First-principles data

Task: estimate the r2SCAN+rVV10 result for the etch step (*CH2)2(*O)SiF + H2O(g) → (*CH2)2SiF(OH) + *OH (H2O breaking the Si-O back bond; CH2 in place of two of the site's O neighbours) on α-cristobalite SiO2(101) slab terminated by 4.9 single Si–OH groups per nm² of surface (simulation cell of 1.63 nm²) (remark: charges from the smooth valence density).
Answer: net Bader charge on the atoms originating from the gas at the transition state -0.07 e and total QTAIM charge of the gas-derived atoms with the reaction products adsorbed -0.14 e

Task: estimate the r2SCAN+rVV10 result for the etch step (*N)2SiF2 + HF(g) → (*N)SiF3 + *NH (HF breaking the Si-N back bond, with a neighbouring group of the surface as the proton's relay; once the site has reacted with 1 HF) on β-Si3N4(10-10) slab capped with 4.5 NH2/nm² and 4.5 NH/nm² (simulation cell of 1.32 nm²) (remark: charges from the smooth valence density).
Answer: total QTAIM charge of the gas-derived atoms with the reaction products adsorbed -0.40 e